According to rev-vdW-DF2, cyclo[C(CHCH)CCCHCHCH] adsorbed on Mo(321) has a total net Bader charge summed over the adsorbate atoms of -2.38 e, an adsorbate-induced work function change, one adsorbate per 1.11 nm² of -0.45 eV and a highest harmonic wavenumber of the adsorbate of 3088 cm⁻¹.